Simulation summary

Task: estimate the r2SCAN result for Ni4P2O9 in Pnma.
Answer: V/N 11.5 Å^3/atom

Q: What does HSE06 give for VNi in P4/mmm?
A: The V/N is 11.5 Å^3/atom.